Computed values

compound & symmetry & system & functional & remark & result \\
\hline
SrTiPt2Ga & I-4m2 & - & DFT-r2SCAN & - & lowest optical phonon at the zone centre (negative if imaginary) 95.07 cm⁻¹ \\
Ba₂Sr₂Ti₂Te₇Se & P1 & under 6 GPa & DFT-PBEsol & - & calculated band gap 0.33 eV \\
PtPdTe₃S & P3m1 & - & r2SCAN+D3(BJ) & - & density of states within about 0.2 eV of the Fermi level 0.474 states/eV per atom \\
Rb₂CdF₂Cl₂ & I4/mmm & under 4.5 GPa & AM05 & - & lowest optical phonon at the zone centre (negative if imaginary) 52.68 cm⁻¹ \\
ordered BaSe₀.₂₅Te₀.₇₅ & Pmmm & biaxial ε∥ = -1.6%, (001) plane & SevenNet-l3i5 (machine-learned potential) & - & volume 41.6 Å³/atom \\
SrYAl₄ & F4̄3m & - & DFT-r2SCAN & - & lattice constant a 8.037 Å; density 3.639 g/cm³; mean distance to the nearest neighbour 2.998 Å; mean distance from Al to its 6 nearest neighbours 2.842 Å \\
YInSc₂B₂N₆ & Cm & - & PET-OMat-S (machine-learned potential) & - & formation energy -0.91 eV/atom \\
ordered W₀.₅Mo₀.₅Rh₃ & P6̄m2 & - & MACE-MPA-0 (machine-learned potential) & - & elastic constant C44 123.4 GPa; Poisson's ratio (Hill average) 0.295; longitudinal speed of sound in a polycrystal 6.293 km/s; transverse speed of sound in a polycrystal 3.395 km/s; elastic Debye temperature 464.5 K \\
PdCu4Sb & F-43m & - & SCAN & - & density of states within about 0.2 eV of the Fermi level 0.382 states/eV per atom \\
GdSiO & C2/m & uniaxial strain ε = +2% along [112̄0] & DFT-r2SCAN & - & volume 18.0 Å³/atom \\
CeCuGe & P63/mmc & - & DFT-PBEsol & - & formation energy -0.55 eV/atom \\
Cu₂ScAlS₄ & I4̄2m & - & DFT-r2SCAN & without LO-TO splitting & highest zone-center phonon frequency 432 cm-1 \\